First-principles data

With hybrid DFT (HSE06), we obtain for Mn2CdHgS3Se (Pm, monoclinic) (remark: not the ground state) a volume of 24.9 Å³/atom.

Calculations on MgSe (magnesium selenide) (Cmc2_1, orthorhombic) with DFT (r2SCAN) yield a volume of 26.3 Å³/atom.

Calculations on SrAlSi2 (P-3m1) with DFT-PBEsol yield a volume of 22.3 Å³/atom.

Calculations on NaIn2I3 (Immm) (-4.5% biaxial strain in the (010) plane) with MACE-MPA-0 (machine-learned potential) yield a volume of 38.4 Å³/atom.